Simulation summary

According to rev-vdW-DF2, the surface reaction HCOOH_ads → CHOH_ads + O_ads on Ru(0001) with 9.8 × 10¹⁴ cm⁻² of preadsorbed CO (A = 1.02 nm²) (remark: not checked against measurements) has a ΔE of reaction with adsorbates at infinite separation of 0.00 eV.
At the rev-vdW-DF2 level, BOC(CH₃)(CHC(CH₃)(O))* → acac* + B* on the Mo(321) surface (acac: acetylacetonate) (remark: not checked against measurements) shows a ΔE of reaction with adsorbates at infinite separation of -0.17 eV.